{"formula": "Mn3C2", "sg": "R-3c", "case": "(0001) surface, 6.6 Å film", "xc": "r2SCAN", "mean nearest-neighbor separation [Å]": 1.906, "slab thickness between the outermost nuclei [Å]": 6.047, "closest atom–atom distance [Å]": 1.849}
{"formula": "CrSb3S8", "sg": "R-3m", "case": "neutral chromium-on-antimony antisite defect (Cr_Sb), 24 atoms/cell", "xc": "rVV10", "DOS near EF (about ±0.4 eV) [states/eV per atom]": 0.382, "spin polarisation in the vicinity of the Fermi level [%]": 15.87, "total magnetization of the cell [Bohr magnetons]": 6.915, "maximum atom-resolved spin moment [Bohr magnetons]": 2.617}
{"formula": "(100)-oriented intermetallic Sr2Cu2Zn surface", "sg": "Immm", "case": "4.2 Å slab", "xc": "HISS", "remark": "doubtful", "work function Φ [eV]": 2.5}
{"formula": "D022 NbAl3", "xc": "HISS", "DOS near EF (about ±0.4 eV) [states/eV per atom]": 0.120}
{"formula": "intermetallic CrMn2Ga", "sg": "P4/mmm", "xc": "r2SCAN", "remark": "doubtful", "ΔHf [eV per atom]": -0.1}
{"formula": "ordered SrSe0.25Te0.75", "sg": "Cmmm", "xc": "PBEsol", "ΔHf [eV per atom]": -1.8}
{"formula": "(100)-oriented intermetallic YZnSn2 surface", "sg": "P4/nmm", "case": "4.3 Å slab", "xc": "HSEsol", "work function Φ [eV]": 4.2}
{"formula": "(110)-oriented BaSrCdPBi surface", "sg": "Cmc21", "case": "13.3 Å slab", "xc": "PBEsol+D3", "ionization energy [eV]": 2.8}
{"formula": "Bi3O4Br", "sg": "P4/mmm", "case": "neutral vacant bromine site (Va_Br), 32 atoms/cell", "xc": "HSE06", "calculated largest gap near EF [eV]": 1.648, "calculated highest occupied to lowest unoccupied eigenvalue gap [eV]": 0.000}
{"formula": "Y16Sc3Al5O36", "sg": "P1", "xc": "MACE-MPA-0+D3(BJ) (machine-learned potential)", "polycrystalline transverse sound velocity [km/s]": 3.530, "θD from the mean sound velocity [K]": 485.6}
{"formula": "zirconium chromium nitride (Zr3Cr2N5)", "sg": "C2/m", "xc": "LDA", "DOS near EF (about ±0.4 eV) [states/eV per atom]": 0.394, "spin polarisation in the vicinity of the Fermi level [%]": 3.54, "maximum atom-resolved spin moment [Bohr magnetons]": 2.540}
{"formula": "iron cobalt boride (FeCo3B2)", "sg": "Fmm2", "xc": "PBEsol", "volume [Å3/atom]": 8}
{"formula": "intermetallic CaRhGa3", "sg": "I4mm", "xc": "PET-OMat-S (machine-learned potential)", "VRH shear modulus G [GPa]": 18.10, "E_Hill [GPa]": 49.80, "second-order elastic constant C11 [GPa]": 83.80, "second-order elastic constant C12 [GPa]": 45.66, "second-order elastic constant C13 [GPa]": 62.75, "second-order elastic constant C33 [GPa]": 107.6}
{"formula": "lanthanum uranium arsenide (LaUAs2)", "sg": "P4/mmm", "xc": "PBEsol", "DOS near EF (about ±0.4 eV) [states/eV per atom]": 1.791, "spin polarisation in the vicinity of the Fermi level [%]": 79.46, "maximum phonon frequency at Γ (simulation cell) [cm⁻¹]": 215.6, "maximum atom-resolved spin moment [Bohr magnetons]": 2.079, "mixing enthalpy with respect to Fm-3m UAs and Fm-3m LaAs [meV per atom]": 69.94}
{"formula": "MoGeO4", "sg": "I41md", "xc": "LDA", "DOS near EF (about ±0.4 eV) [states/eV per atom]": 0.580, "maximum atom-resolved spin moment [Bohr magnetons]": 0.000}
{"formula": "intermetallic NbMoCo4", "sg": "P-3m1", "xc": "SevenNet-0 (machine-learned potential)", "VRH shear modulus G [GPa]": 40.40, "E_Hill [GPa]": 114.1, "second-order elastic constant C11 [GPa]": 285.2, "second-order elastic constant C12 [GPa]": 178.2, "second-order elastic constant C13 [GPa]": 181.9, "second-order elastic constant C33 [GPa]": 292.0}
{"formula": "ScAlO3 perovskite", "case": "tellurium at the aluminum position (Te_Al), 1 of 8 replaced", "xc": "HSE06", "substitutional energy [eV]": 11.5}
{"formula": "indium selenide (In3Se4)", "sg": "R-3m", "case": "phosphorus at the selenium position (P_Se) (3-fold site), 1 of 16 replaced", "xc": "rVV10", "DOS near EF (about ±0.4 eV) [states/eV per atom]": 0.171}
{"formula": "Ru5Rh", "sg": "C2/m", "case": "(100) surface, 9.4 Å film", "xc": "LDA", "calculated electronic band gap [eV]": 0.0}
{"formula": "calcium magnesium selenide (CaMg5Se6)", "sg": "C2/m", "xc": "PBEsol", "polycrystalline transverse sound velocity [km/s]": 3.114, "θD from the mean sound velocity [K]": 371.9}
{"formula": "InGa3PSb3", "sg": "R3m", "case": "Sn substituting for Ga, 1 in 12", "xc": "r2SCAN", "calculated highest occupied to lowest unoccupied eigenvalue gap [eV]": 0.000}
{"formula": "rubidium potassium iron selenide (RbKFe2Se4)", "sg": "C2", "xc": "HSE06", "calculated largest gap near EF [eV]": 2.104, "calculated highest occupied to lowest unoccupied eigenvalue gap [eV]": 2.104, "maximum atom-resolved spin moment [Bohr magnetons]": 3.730}
{"formula": "intermetallic Fe2CoPdNi2", "case": "(100)-oriented slab, ~11 Å thick, indexed on the ordered crystal's axes, outermost Ni replaced by Au", "xc": "r2SCAN", "DOS near EF (about ±0.2 eV) [states/eV per atom]": 0.655, "spin polarisation in the vicinity of the Fermi level [%]": -60.36, "maximum atom-resolved spin moment [Bohr magnetons]": 3.219}
{"formula": "intermetallic MnFe2Ni4Ga", "sg": "Amm2", "xc": "r2SCAN", "B0 [GPa]": 168}